Calculated properties

Compound; Space group; Functional; Unscreened plasma energy of free electrons [eV]; Least unscreened plasma energy over polarisations [eV]; Lowest plasmon [eV]; Sunlight absorbed by an opaque piece [%]; Daylight through a 10 nm film [%]; Width of hyperbolic range [eV]
AlPt₅P; P4/mmm, no. 123; DFT-r2SCAN; 3.09; 2.86; 18.86; 41; 13; 0.00
Mo₄W₅Nb; P4/mmm, no. 123; DFT-r2SCAN; 6.64; 6.12; 12.37; 36; 17; 0.00